Computed values

An O atom (bonded to 2 Ga and 1 Zn; 3.70 Å from the defect) at an O vacancy holding one H (charge -1; as H on metal; the missing O was bonded to 2 In and 1 Zn; nearest metals In at 1.9 Å, In at 2.0 Å, In at 2.6 Å, Ga at 3.2 Å and Ga at 3.3 Å) in amorphous InGaZnO4 cooled from the melt at 270 K/ps was studied in LAK on r2SCAN geometries (remark: such values missed their lab check; a learned potential made the glass; metals trap two of the electrons, and in HSE06 such forms are almost never as stable as charge +1; includes a lasting rearrangement of the glass), where its NQCC C_Q for ¹⁷O equals 5.25 MHz.